Computed values

| Compound | Symmetry | Case | Method | Result | measured |
|---|---|---|---|---|---|
| BaAl4O7 | C2/c | - | DFT-PBEsol | theoretical minimum direct energy gap 3.669 eV | - |
| InAl4AsSb4 | Imm2 | - | DFT-HSE06 | theoretical minimum direct energy gap 1.657 eV | - |
| orthorhombic perovskite SrZrO₃ | #62 | - | AM05 | theoretical minimum direct energy gap 3.749 eV | - |
| RbSrCl3 | R-3 | - | mBEEF | theoretical minimum direct energy gap 6.050 eV | - |
| paraelectric LiTaO₃ | - | - | evGW0@r2SCAN | theoretical minimum direct energy gap 5.045 eV | LiTaO3 (R3c): smallest direct gap = 4.9 eV (298 K) |
| La3Au3Bi4 | I-43d | at 1 GPa | SOGGA | theoretical minimum direct energy gap 0.439 eV | - |
| rhombohedral Bi₂Se₃ | - | - | revM11 | theoretical minimum direct energy gap 5.365 eV | band gap = 0.27 eV (tetradymite, 298 K) |
| monoclinic SrBiO₃ | - | [100]–[010] shear strain: +0.75% | DFT-HSE06 | theoretical minimum direct energy gap 2.228 eV; total energy per atom referenced to zero strain 0.181 meV atom⁻¹; τ_shear 0.495 GPa | - |